First-principles data

Ir₂In₃ [P-3m1] by optB88-vdW -> volume 20.2 Å³/atom